{"formula": "ordered MgS0.75Te0.25", "sg": "Pm", "case": "+0.75% [010] uniaxial strain", "xc": "PET-MAD-S 1.6 (machine-learned potential)", "energy relative to the unstrained cell [meV/atom]": 0.240, "uniaxial stress, positive in tension [GPa]": 0.387}
{"formula": "ordered Cs0.5Rb0.5CdF3", "sg": "Fm-3m", "xc": "WC", "mean electron mass [m_e]": 0.41}
{"formula": "TaWS3Se", "sg": "P3m1", "xc": "PBE+D3(BJ)", "bulk modulus [GPa]": 61}
{"formula": "PbSi7C8", "sg": "P3m1", "xc": "SevenNet-0 (machine-learned potential)", "volume [Å³/atom]": 11.4}
{"formula": "SnZnPAs", "sg": "Pmm2", "case": "-0.5% [010] uniaxial strain", "xc": "PBE", "longest distance from As to its first shell of neighbours [Å]": 2.634, "mean transverse strain [%]": 0.122}
{"formula": "wurtzite gallium mononitride", "case": "-1% [0001] uniaxial strain", "xc": "PBEsol", "mean transverse strain [%]": 0.198}
{"formula": "orthorhombic ZnSnN2", "sg": "Pna21", "xc": "LDA", "volume [Å³/atom]": 13.2}
{"formula": "BaPb2Zr3O9", "sg": "Amm2", "case": "+3% uniaxial strain along [100]", "xc": "PBEsol", "lattice constant a [Å]": 12.82, "lattice constant b [Å]": 5.839, "lattice constant c [Å]": 5.930, "density [g/cm³]": 7.253, "mean distance to the nearest neighbour [Å]": 2.151, "shortest distance from Pb to its first shell of neighbours [Å]": 2.350}
{"formula": "NbTi3ZrN5", "sg": "I4mm", "case": "+3% (001) biaxial strain", "xc": "PBE", "density of states within about 0.2 eV of the Fermi level [states/eV per atom]": 0.480, "energy relative to the unstrained cell [meV/atom]": 33.12, "mean in-plane stress, positive in tension [GPa]": 15.70}
{"formula": "LaSc2AlO6", "sg": "R32", "xc": "MACE-MPA-0 (machine-learned potential)", "lowest optical phonon at the zone centre (negative if imaginary) [cm⁻¹]": -175.8}
{"formula": "ordered In0.5Al0.5N", "sg": "P3m1", "case": "+1.5% [0001] uniaxial strain", "xc": "PBEsol", "calculated band gap [eV]": 0.81, "experiment": "In0.5Al0.5N (alloy, wurtzite, P63mc): optical gap = 2.56 eV (film, sputtered on sapphire, degenerate n-type 10^20-10^21 cm-3, Burstein-Moss shifted)"}
{"formula": "GaS", "case": "sheet, -0.5% uniaxial strain in its plane, at right angles to a shortest lattice vector", "xc": "PBE", "electron affinity [eV]": 3.90}